Computed values

r²SCAN+U predicts that CrTiSbO₆ in P4₂nm, #102 (remark: without scattering by spins) has a lattice thermal conductivity along the a axis at room temperature from the Boltzmann transport equation with r2SCAN+U of 20.93 W/(m·K), a b-axis lattice thermal conductivity κl at room temperature from Boltzmann transport theory at the r²SCAN+U level of 20.93 W/(m·K), a lattice thermal conductivity along the c axis at room temperature (BTE, r2SCAN+U) of 23.51 W/(m·K), a largest principal value of the r2SCAN+U BTE lattice thermal conductivity tensor at room temperature of 23.51 W/(m·K) and a r2SCAN+U BTE mean phonon thermal conductivity at room temperature neglecting phonon-isotope scattering of 22.07 W/(m·K).

r2SCAN gives the (21̄1̄3) surface of Mn₃CoSi₄ in R3, #146 a surface formation energy of 1.9 J/m².

Boltzmann equation in r²SCAN predicts that Ho2C2Te in C2/c (remark: without scattering by electrons; metallic, and in good metals electrons carry most of the heat; the lattice part leaves out scattering by electrons, so may be too high) has a ratio of maximum to minimum directional lattice thermal conductivity at room temperature from the Boltzmann transport equation with the r2SCAN functional of 1.49, a minimum over directions of the lattice thermal conductivity κl at room temperature from r2SCAN Boltzmann transport of 1.85 W/(m·K), an orientation-averaged phonon thermal conductivity at room temperature from r²SCAN Boltzmann transport calculations of 2.23 W/(m·K) and a r²SCAN κl,avg at room temperature and grain size d = 20 nm of 1.32 W/(m·K).

r2SCAN predicts that CsAlTiO₄ in Imm2, #44 has a net magnetic moment μ of 0.0 μB/atom.

r2SCAN predicts that ordered ZrGe₀.₁₂₅Si₀.₈₇₅ in P1̄, #2 has a volume per atom of 18 Å^3/atom.

r2SCAN predicts that the (101̄1) surface of Tb₂NiSi₃ in P6/mmm, #191 (without spin polarization) has a surface formation energy of 1.6 J/m².

r2SCAN gives Os₃Si₇ in Im3̄m, #229 a net magnetic moment μ of 0.0 μB/atom.

r²SCAN's bands with HSE06's correction to the gap (with spin-orbit coupling) gives Ba₃Ir(CN)₃ in P6₃/m, #176 (temperature: 600, carriers: holes, doping: 19) a computed E_gap with SO coupling of 1.14 eV.

rev-vdW-DF2 predicts that Nb3C2 in R-3m has a volume per atom of 13 Å^3/atom.

r²SCAN+rVV10 gives HfOS in P213 a K0 of 156 GPa.

isotropic Eliashberg theory in PBEsol gives ordered Zr₄.₅Ti₀.₅In in Pmmm, #47 a superconducting Tc within the isotropic approximation to Eliashberg theory of 5.4 K.

HSE06 predicts that MgGa2SnN4 in I-42m has a volume per atom of 13 Å^3/atom.